Formula, Space group, Functional, net magnetization [Bohr magnetons per atom]
tetragonal Mg₂₆CuO₂₇, "I4/mmm, tetragonal", HSE06, 0.0